Calculated properties

MgB2C (#38); DFT-r2SCAN; elastic shear modulus: 116 GPa; elastic modulus: 280 GPa
Ca5Y3Cu8O16 (P4/mmm); DFT-r2SCAN; elastic shear modulus: 65 GPa; elastic modulus: 169 GPa
Bi2SeS2 (#62); r2SCAN+rVV10; elastic shear modulus: 12 GPa; elastic modulus: 33 GPa
TlBiSe2 (#194); r2SCAN+rVV10; elastic shear modulus: 20 GPa; elastic modulus: 52 GPa
B2O3 (#63); DFT-r2SCAN; elastic shear modulus: 42 GPa; elastic modulus: 99 GPa [experimental value: B2O3 (amorphous): Young's modulus 17 GPa; B2O3 (amorphous, glass): shear modulus 6.55 GPa (298 K)]
CoNi3Be5 (#107); DFT-r2SCAN; elastic shear modulus: 129 GPa; elastic modulus: 316 GPa
Cs2SnGe (#120); DFT-r2SCAN; elastic shear modulus: 7 GPa; elastic modulus: 17 GPa
P4O6Se (#14); r2SCAN+rVV10; elastic shear modulus: 7 GPa; elastic modulus: 19 GPa